compound  space group  system  functional  remark  result
m-HfO₂  -  S_O–Hᵢ center, net charge +3, oxygen site of coordination number 3, defect symmetry C1  HSE06 at r²SCAN's lattice  -  length of the defect's H-O bond 0.973 Å; d(H···O) from the defect H to the closest acceptor it faces 1.878 Å; length of the defect's S-O bond 1.679 Å
beta-Ga2O3  C2/m  Li on Ga's site next to interstitial H, charge +1, at a 4-fold site of Ga, Cs symmetry  HSE06 at r²SCAN's lattice  further local modes may be missing  length of the defect's H-O bond 0.966 Å; d(H···O) from the defect H to the closest acceptor it faces 2.291 Å
InGaZnO4  P2/m  vacancy of Ga next to interstitial H, Ga and Zn ordered in rows, charge -2, Cs symmetry  r2SCAN meta-GGA  -  length of the defect's H-O bond 0.984 Å; d(H···O) from the defect H to the closest acceptor it faces 2.069 Å; total spin magnetic moment 0 Bohr magnetons
alpha-quartz SiO₂  P3₂21, No. 154  Ga_Si–Hᵢ center, q = 0, point group C1  r2SCAN meta-GGA  -  length of the defect's H-O bond 0.979 Å; d(H···O) from the defect H to the closest acceptor it faces 2.161 Å; total spin magnetic moment 0 Bohr magnetons
monoclinic ZrO₂  -  Hᵢ–Oᵢ center, net charge +1, oxygen site of coordination number 3, defect symmetry C1  r2SCAN meta-GGA  -  length of the defect's H-O bond 0.974 Å; d(H···O) from the defect H to the closest acceptor it faces 1.914 Å; O-O bond distance at the defect site 1.484 Å; total spin magnetic moment 0 Bohr magnetons
hafnon (HfSiO₄)  -  Al_Si–Hᵢ center, q = 0, point group C1  HSE06 at r²SCAN's lattice  -  length of the defect's H-O bond 0.981 Å; d(H···O) from the defect H to the closest acceptor it faces 1.965 Å
cubic In₂O₃  -  Fᵢ–Hᵢ center, q = 0, point group C1  RPBE at r²SCAN's lattice  -  length of the defect's H-O bond 0.986 Å; d(H···O) from the defect H to the closest acceptor it faces 1.881 Å; mean separation of the defect's fluorine atom from 2 neighbouring indium atoms 2.158 Å
alpha-Al2O3  R-3c  Ca on Al's site next to interstitial H, charge 0, C1 symmetry  HSE06 at r²SCAN's lattice  -  length of the defect's H-O bond 0.978 Å; d(H···O) from the defect H to the closest acceptor it faces 1.813 Å
monoclinic HfZrO₄  Pc, No. 7  Si_Hf–Hᵢ center, orthorhombic (polar), alternately stacked (001) planes of Hf and Zr, defect charge +1, C1 point symmetry  RPBE at r²SCAN's lattice  the structure may be metastable in r2SCAN  length of the defect's H-O bond 0.988 Å; d(H···O) from the defect H to the closest acceptor it faces 1.769 Å; mean separation of the defect's silicon atom from 5 neighbouring oxygen atoms 1.828 Å